a free-standing (100) film of 4 cation layers cut from tetragonal (P42/nmc) ZrO2 (indexed on a 3.6 × 3.6 × 5.2 Å cell, bare) was studied in one-shot HSE06 on r2SCAN+rVV10 orbitals and geometries (remark: not checked against measurements; the film left that phase as it relaxed, and what it became depends on the search; the k-mesh can miss a band edge), where its ionisation energy (mean of both faces) equals 6.89 eV, its electron affinity averaged over both surfaces equals 1.72 eV and its calculated band gap Eg (counting any surface states) equals 5.17 eV.

Within r2SCAN+rVV10, an M-phase (P21/c) HfO2 (111) film with 5 layers of metal ions and vacuum on both sides (at +3% biaxial strain, bare) (remark: the same calculation in HSE06 missed its lab check; the k-mesh can miss a band edge) is found to have an ionisation energy from the bulk band edge (mean of both faces) of 7.15 eV.

Within r2SCAN+rVV10, an M-phase (P21/c) Hf0.5Zr0.5O2 (110) film with 8 layers of metal ions and vacuum on both sides (Hf and Zr in alternate planes, with 2 H2O taken up on each face per 38 Å² cell) (remark: not checked against measurements; sensitive to the arrangement of H; the k-mesh can miss a band edge) is found to have an ionisation energy (mean of both faces) of 5.79 eV, an electron affinity averaged over both surfaces of 1.40 eV and a calculated band gap Eg (counting any surface states) of 4.39 eV.

Within r2SCAN+rVV10, a free-standing (001) film of 6 cation layers cut from brookite (Pbca) TiO2 (indexed on a 9.2 × 5.4 × 5.1 Å cell, in-plane lattice relaxed, with areas as cut, bare) (remark: the same calculation in HSE06 missed its lab check; the k-mesh can miss a band edge) is found to have an ionisation energy from the bulk band edge (mean of both faces) of 7.50 eV.

Within one-shot HSE06 on r2SCAN+rVV10 orbitals and geometries, a vacuum-separated Hf0.5Zr0.5O2 (001) slab containing 6 cation planes and constructed from the non-centrosymmetric orthorhombic structure (space group Pca2_1) (polar axis c, Hf and Zr in alternate planes, 1×2 cell, with 2 × (OH⁻ added on the positive face and H⁺ added on the negative face), doped with 1 Ge for Hf per 53 Å² cell, dopants in the outermost cation layer at the polarization's positive face) (remark: not checked against measurements; sensitive to the arrangement of H; the k-mesh can miss a band edge) is found to have an ionisation energy of the positively polarised face of 7.61 eV, an IP (P⁻ surface) of 6.70 eV, an Eea (positively polarised face) of 2.30 eV, an electron affinity χ of the negatively poled surface of 1.39 eV and a calculated band gap Eg (counting any surface states) of 5.31 eV.